{"formula": "ordered W0.5Mo0.5Se2", "sg": "P-6m2, hexagonal", "case": "neutral molybdenum self-interstitial, 24-atom supercell", "xc": "rVV10", "remark": "doubtful: the moment doesn't fit the electron count, so bands are partly filled on this k-mesh", "net spin magnetic moment per cell [μB]": 0.534, "largest atomic spin magnetic moment [μB]": 0.248}
{"formula": "Ni2GeO4", "sg": "Fd-3m", "case": "Rh substituting for Ni, 1 in 8", "xc": "PBEsol", "net spin magnetic moment per cell [μB]": 13, "largest atomic spin magnetic moment [μB]": 1.516}
{"formula": "Li2MnSnSe4", "sg": "I-4, tetragonal", "case": "silver at the manganese position, 1 of 4 replaced", "xc": "HSE06", "remark": "doubtful: the k-mesh, or the interpolation on it, may be too coarse", "net spin magnetic moment per cell [μB]": 4}
{"formula": "Ti4AgCu3Al4", "sg": "Amm2, orthorhombic", "case": "neutral aluminum vacancy (next to 1 Ag, 2 Al, 3 Cu and 6 Ti), 36-atom supercell", "xc": "r2SCAN", "remark": "doubtful", "net spin magnetic moment per cell [μB]": 16.37}
{"formula": "Hf5VC2N4", "sg": "P3m1", "case": "neutral C vacancy (next to 3 Hf and 3 V), 48-atom cell", "xc": "r2SCAN", "remark": "doubtful", "net spin magnetic moment per cell [μB]": 0.012, "largest atomic spin magnetic moment [μB]": 1.480}
{"formula": "SrCrF4", "sg": "I4/mcm, tetragonal", "case": "oxygen at the fluorine position, 1 of 16 replaced", "xc": "LDA+U", "net spin magnetic moment per cell [μB]": 15, "largest atomic spin magnetic moment [μB]": 3.771}
{"formula": "LuAlNb2O8", "sg": "P1, triclinic", "case": "titanium at the niobium position (6-fold site), 1 of 6 replaced", "xc": "r2SCAN", "net spin magnetic moment per cell [μB]": 1, "largest atomic spin magnetic moment [μB]": 0.763}
{"formula": "Nb2Sb12Te21", "sg": "R-3, rhombohedral", "case": "long dopant–dopant distance", "xc": "r2SCAN+rVV10", "net spin magnetic moment per cell [μB]": 4, "largest atomic spin magnetic moment [μB]": 1.544, "pair association energy (negative favors association) [eV]": -0.128}
{"formula": "NaTl2BiI6", "sg": "R3, rhombohedral", "case": "tellurium at the iodine position (site 1 of 2), 1 of 18 replaced", "xc": "r2SCAN", "net spin magnetic moment per cell [μB]": 1, "largest atomic spin magnetic moment [μB]": 0.435}
{"formula": "ZnN6", "sg": "P1", "case": "Ag substituting for Zn, 1 in 4", "xc": "PBEsol+SOC", "net spin magnetic moment per cell [μB]": 0.997, "largest atomic spin magnetic moment [μB]": 0.292, "maximum absolute m_orb over all atomic sites [μB]": 0.051}
{"formula": "Cd3S2Se", "sg": "R3, rhombohedral", "case": "antimony at the selenium position (site 2 of 2), 1 of 4 replaced", "xc": "r2SCAN+D3(BJ)", "net spin magnetic moment per cell [μB]": 1, "largest atomic spin magnetic moment [μB]": 0.252}
{"formula": "CsNa2H2F", "sg": "Immm, orthorhombic", "case": "neutral sodium vacancy, 30-atom supercell", "xc": "LDA", "remark": "doubtful", "net spin magnetic moment per cell [μB]": 0.000, "largest atomic spin magnetic moment [μB]": 0.000}
{"formula": "MgCo", "sg": "Fd-3m, cubic", "case": "neutral nitrogen at an interstitial site, 24-atom supercell", "xc": "r2SCAN", "remark": "doubtful", "net spin magnetic moment per cell [μB]": 20.16}
{"formula": "wolframite-type GaTaO4", "sg": "P2/c", "case": "La substituting for Ta, 1 in 8", "xc": "PBEsol", "net spin magnetic moment per cell [μB]": 2, "largest atomic spin magnetic moment [μB]": 0.305}
{"formula": "NiTeO2", "sg": "P1, triclinic", "case": "gold at the nickel position (4-fold site), 1 of 8 replaced", "xc": "r2SCAN", "net spin magnetic moment per cell [μB]": 1, "largest atomic spin magnetic moment [μB]": 1.534}
{"formula": "Bi2Se3O10", "sg": "C2/c", "case": "Br substituting for Se (4-fold site), 1 in 6", "xc": "PBEsol", "net spin magnetic moment per cell [μB]": 1, "largest atomic spin magnetic moment [μB]": 0.088}